optB86b-vdW gives K2CN2 (space group C2/m) a magnetic moment of 0.00 μB/atom. r2SCAN's bands fitted to HSE06's (with spin-orbit coupling) predicts that LaIrO3 (space group Pnma) has a band gap of the bands used, in HSE06 with spin-orbit coupling of 2.16 eV. r2SCAN+rVV10 gives Ba2ZrS4 (space group I4/mmm) a magnetic moment of 0.00 μB/atom. r2SCAN+rVV10 gives Li2CdSnSe4 (space group Pmn21) a density of 4.51 g/cm³, an energy above competing phases of -20 meV/atom and a cohesive energy of 3.27 eV/atom. Experimentally, Li2CdSnSe4 (orthorhombic) has a density of 4.511 g/cm³ (calculated from X-ray cell). derived from AMSET without the carriers' screening of phonons (r2SCAN's bands fitted to HSE06's, with spin-orbit coupling), and from the phonons' Boltzmann equation (r2SCAN+rVV10) gives Mg2CdS3 (space group Cmc21) (temperature: 300) a peak figure of merit with electrons at 600 K for the lattice scaled from 300 K of 0.0418. r2SCAN+rVV10, from the Fermi surface predicts that Sn4S5 (space group I4/m) has a mean plasma frequency of 3.45 eV. DFT-r2SCAN gives the (0001) Nb2Fe3Co surface (space group P63/mmc) a surface energy of 2.69 J/m2. DFT-r2SCAN gives the (001) surface of CsTbTe4 (space group P4/nbm) a surface energy of 0.25 J/m2.